When the recoil ejection of GeCl from the surface of initially clean Ge(100)-p(2×2) (asymmetric dimers) with 6.3 Cl/nm² added (6.591 eV of recoil energy imparted along the outward normal to the entire GeCl moiety, attached via 3 Ge–Ge bonds with its Ge lying 2.03 Å beneath the topmost atom, 1.28 nm² simulation cell, 0 K, single run) is calculated with r2SCAN molecular dynamics, the out-of-plane translational kinetic energy of the GeCl group at time 166.52 fs is 1.04 eV and the out-of-plane translational kinetic energy of the GeCl group at time 202.25 fs is 0.83 eV.